Computed values

With HSE06 with independent particles, we obtain for GeS3 (P21/m) (wavelength: 450) a HSE06 absorption coefficient at 450 nm of 27.18 per μm and an ε∞ (HSE06-IPA) of 9.79.